Calculated properties

[ωB97M-V//r2SCAN+rVV10] GeCl4 on α-cristobalite SiO2(101) with 4.9 single silanols per nm², not dissociated, surface concentration 0.61E14 cm-2 (remark: the same calculation in r2SCAN+rVV10 missed its lab check): E_ads (negative for stable adsorption) = -0.47 eV
[rev-vdW-DF2//r2SCAN+rVV10] W(NtBu)2(NMe2)2 adsorbed on Si(100)-(2×1), with one H on each dimer atom, not dissociated, surface concentration 0.42E14 cm-2 (remark: not checked against measurements): E_ads (negative for stable adsorption) = -0.63 eV
[ωB97M-V//r2SCAN+rVV10] H2 adsorbed on amorphous Al2O3 with 7.2 F per nm², coverage 0.90 per nm², intact (remark: not checked against measurements; one small patch, and a learned potential made the glass; the surface is metastable, as it has a lower form): E_ads (negative for stable adsorption) = -0.19 eV